Simulation summary

A Zn atom (with a share of the trapped electrons; neighbours O at 1.90, 2.08 and 2.35 Å; nearest metal Ga at 2.42 Å; 2.07 Å from the defect) at an O vacancy holding one H (charge -1; as H on metal; the missing O was bonded to 1 In, 1 Ga and 2 Zn; nearest metals Ga at 2.0 Å, Zn at 2.1 Å, Zn at 2.1 Å, In at 2.5 Å and Ga at 3.3 Å) in amorphous oxide with a metal composition of In:Ga:Zn = 3:1:2 was studied in r²SCAN (remark: such values missed their lab check; a learned potential made the glass; it may ionize in a larger cell; metals trap two of the electrons, and in HSE06 such forms are almost never as stable as charge +1; the sign means little, as η is near 1), where its nuclear quadrupole coupling constant C_Q of ⁶⁷Zn equals 32.9 MHz and its ηQ equals 0.93.
Within PBEsol ΔSCF on r²SCAN+rVV10 geometries, a C atom (bonded to 3 H and F) of intact adsorbed CH3F on hydroxylated m-HfO2(-111) slab with 2.3 singly coordinated and 2.3 bridge-bonded OH groups per nm² of surface (surface coverage 0.76 nm⁻²) (remark: its lab check passed, but had no case like this; less sure, as electrons probably drifted into a level that the hole pulls down) is found to have a C 1s core-level binding energy (CLBE, from the surface's pre-adsorption vacuum level, aligned to one measured peak) of 292.33 eV.
Within r²SCAN+rVV10//rev-vdW-DF2, the sublimation 1/2 Al2(CH2SiMe3)4(dmae)2(s) → AlC12H32NOSi2(g) (CH2SiMe3 has SMILES C[Si](C)(C)[CH2-]) (molecular crystal, SG C2/c, 2 f.u./primitive cell, hypothetical packing modeled on the In analog) (remark: the same calculation in rev-vdW-DF2 missed its lab check on differences between like compounds) is found to have a sublimation energy at 0 K without ZPE of 152.4 kJ mol⁻¹ and a molar enthalpy of sublimation at T = 298 K, taken as the electronic sublimation energy minus 2RT of 147.5 kJ mol⁻¹.
In2O3 (cubic, Ia-3) with a substitutional Ta content of 4.8×10²⁰/cm³ (1.56% of In lattice sites) (periodically repeated neutral dopants, site with 6 O neighbors and point symmetry 2, r2SCAN lattice constants of the pristine host, no SOC) was studied in TASK on r²SCAN geometries (remark: not checked against measurements), where its calculated host bandgap before doping equals 2.666 eV.
the gas-phase reaction BH3(py) → BH3 + pyridine (py: pyridine) was studied in a collision-limit estimate on PBE0-D3(BJ) (remark: not checked against measurements), where its upper bound on log10(k∞/s⁻¹) at 200 °C equals 0.9.
Within RPBE//rev-vdW-DF2, SiH3CH3 on the Ni/Si-terminated (111) surface of NiSi at an initial Cl coverage of 6.9 atoms nm⁻² (A = 1.16 nm²) (remark: the same calculation in rev-vdW-DF2 missed its lab check on clean surfaces; it binds differently on the clean surface) is found to have a ΔE_ads relative to the clean surface (positive = weaker adsorption) of 0.38 eV.
Within r²SCAN+rVV10, Cr on As's site in monoclinic As2Se3 [P21/c] (on the 4e site with 3 Se neighbours at a mean 2.42 Å) (remark: this charge state isn't settled) is found to have a Cr–Se nearest-neighbour bond length for charge +1 of 2.35 angstrom and a magnitude of the Cr displacement from its lattice site for defect charge +1 of 0.28 angstrom.
the reaction MoH2Cp2* → MoH2(Cp)* + (Cp)* on Mo(110) precovered with 10.3 CO per nm² (1.75 nm² cell) was studied in RPBE//rev-vdW-DF2 (remark: the saddle has no imaginary mode on a rigid slab; any barrier to entering the layer is left out), where its transition-state energy relative to the gas-phase reactant equals 2.88 eV.
the reaction [Pb(C3H4N2)(H2O)3]²⁺ + C3H4N2 ⇌ [Pb(C3H4N2)2(H2O)2]²⁺ + H2O in aqueous solution (ligand, in any protonation state: imidazole) was studied in PBE0-D3(BJ)/SMD//B3LYP-D4 with 12 explicit outer waters (remark: the same calculation in ωB97M-V/SMD missed its lab check; the method's mean absolute error on like measurements is 3.3 log units), where its log K for binding at 25 °C equals 0.7.
monoclinic (P21/c) ZrO2 with Sn on 6.25% of the cation sites (clamped to the polar phase's (001) plane at -2% biaxial strain, in its own lowest orientation, one quasi-random Zr30Sn2O64 cell) was studied in HSE06 on r²SCAN+rVV10 geometries (remark: not checked against measurements), where its HOMO energy relative to the polar Pca2_1 film, anion-aligned equals -0.11 eV and its conduction band minimum relative to that of the polar Pca21 film (aligned at the anions) equals -0.29 eV.
Within RPBE//rev-vdW-DF2, NbF5* on NbSi2(10-12) (Si-terminated) with 5.2 I per nm² pre-adsorbed (A = 1.53 nm²) (remark: the same calculation in rev-vdW-DF2 missed its lab check on clean surfaces) is found to have a binding energy to the surface (negative if bound) of 0.17 eV.
MoCl5→SiHCl3→H2 thermal ALD of MoSi2 on Mo/Si-terminated tetragonal MoSi2 (110) (doses: 10 Pa for 2 s then 100 Pa for 10 s then 100 Pa for 10 s, with 5 s purges) was studied in a mean-field microkinetic model on rev-vdW-DF2 (worse than guessing on published processes) (remark: this model missed its lab check; some by-products' volatility is assumed; the precursor may go on decomposing, so the real window may end far lower; the film may be impure; by-products leave only because the model's crowding weakens their binding; a dose's limit may be the assumed depth at some temperatures), where its bottom of the ALD process temperature window, scan of 50–400 °C equals 300 °C and its T_max of the ALD window (temperature scan from 50 to 400 °C) equals 400 °C.
The band of the bend of OH bonded to Si (the highest in wavenumber of 3 such; one mode per cell) at the reacting site before the step Mg-O-H* + HfCl4 → Mg-O-HfCl3* + HCl (earlier: MgCp2 binds at O-H and loses Cp as CpH, then H2O replaces the grafted group's Cp with OH, releasing CpH) on α-cristobalite SiO2(101) surface with 4.9 single silanol groups per nm² (simulation cell of 1.6 nm²) was studied in PBEsol (remark: not checked against measurements; other bonds also changed, which the equation doesn't show), where its IIR per cell (E ⊥ surface) equals 32 km/mol.
The reaction Cu(NH2)* + Cl* → Cu vacancy + CuCl(NH2)(g) at a top Cu atom (originally bonded to 4 Cl) on CuCl2(001) (1.67 nm² cell) was studied in rev-vdW-DF2//r²SCAN+rVV10 (remark: not checked against measurements; a lower magnetic state may exist; its electronic state is in doubt), where its energy required for desorption of the etch product equals 2.78 eV.
The band of the symmetric C-H stretch of CH3 bonded to C (the higher in wavenumber of 2 such; one mode per cell) at the reacting site after the step ZnEt2 → ZnEt* + Et* on bare Rh(111) (1.0 nm² cell) was studied in r²SCAN+rVV10 (remark: the product may have lower forms), where its average length of the bonds undergoing the stretching vibration equals 1.097 angstrom, its bond-parallel Cartesian force constant k∥ between the two bonded atoms equals 28.7 eV/Å² and its participation of the named motion in the band equals 79 %.
An O atom (bonded to 3 In; 2.62 Å from the defect) at an O vacancy holding one H (charge +1; as H on metal; the missing O was bonded to 4 In; nearest metals In at 2.2 Å, In at 2.3 Å, In at 2.3 Å, In at 2.4 Å and In at 3.6 Å) in amorphous ternary oxide containing indium and gallium in a mole ratio of 3 to 1 was studied in r²SCAN (remark: not checked against measurements; a learned potential made the glass; without the cell's charged background, about 0.2 eV higher per unit of positive charge; with the core hole its sign may differ), where its O 1s binding energy shift in the initial-state approximation, relative to the O mean in the pristine film equals -0.35 eV and its change in the atom's initial-state O 1s binding energy on introducing the defect equals 0.06 eV.
The reaction H* + H* → H2(g) (recombinative desorption) at two bonded surface atoms (Al-H and As-H) on AlAs(110), otherwise clean (simulation cell of area 1.36 nm²) was studied in HSE06-D3(BJ)//r²SCAN+rVV10 (remark: its k-points omit Γ, so the gap may be too wide), where its lowest unoccupied energy level of the product slab with respect to vacuum, without any gaseous by-product equals -3.79 eV.
Within rev-vdW-DF2, atomic Co adsorbed on Co/Si-terminated CoSi(100) precovered with 15.4 Si per nm² (1.56 nm² cell) (remark: this method missed its lab check on clean surfaces; the surface itself rearranges; the layer is metastable; the clean surface's cell may differ in width) is found to have a ΔE_ads relative to the clean surface (positive = weaker adsorption) of -2.27 eV.
Cd diffusion by exchange with a vacancy in CuAl2 [I4/mcm] (substituting for Al, as a complex with a vacant Al site) was studied in r²SCAN (remark: not checked against measurements), where its solute–vacancy binding energy (positive = attractive) equals 0.47 eV.
Within RPBE at r²SCAN's lattice, the P_N–Va_N complex in wurtzite GaN [P63mc] (charge +1, C1 symmetry, local vibrational mode: the 3rd highest of 3, mainly a stretch of Ga-P, in a phonon gap) (remark: its lab check passed, but had no case like this) is found to have a harmonic vibrational wavenumber of 444 cm-1.
Within ωB97X-D3(BJ), gaseous V(CH3CH(CH3)O)Cl3 is found to have a μ of 3.82 D.
(100) cleavage through a layer of interstitial He in Cu [Fm-3m] (He coverage 3.92 atoms nm⁻² or 1 per 4 primitive 1×1 cells, no net cell charge, cleavage through a 1.79 Å interlayer gap) was studied in r²SCAN (remark: not checked against measurements), where its change in work of separation per He solute atom vs. the undoped crystal, without surface relaxation equals -2.35 eV, its maximum traction under rigid separation equals 12.8 GPa and its peak traction change Δσ_max/σ_max,0 relative to the pure crystal equals -45.7 %.
the gas-phase dissociation Sn(Me-amd)2⁻ (rearranged) → Sn(Me-amd)⁻ (rearranged) + Me-amd (Me-amd: N,N'-dimethylacetamidinato) was studied in ωB97M-V//ωB97X-D3(BJ) (remark: not checked against measurements; a ground state's spin is unsure; the ion is at best metastable; a dipole-bound anion wouldn't show in this basis), where its dissociation energy (T = 0 K) equals 3.01 eV.
Within HSE06 ΔSCF, a Si atom (bonded to 4 C at 1.84 to 1.92 Å; bonded to the added C; 5.7 Å into the 4H-SiC from the interface at the Si face (0001) of 4H-SiC) at interstitial C (charge +2; 6.8 Å into the 4H-SiC from the interface at the Si face (0001) of 4H-SiC) in a stack of SiO2 on the polar faces of 4H-SiC (remark: atoms' shifts narrowly missed their lab check; one small model of the interface; the frozen core made Si's shifts 12% too large in test molecules) is found to have a Si 2p BE shift vs. the same atom without the defect of 1.39 eV.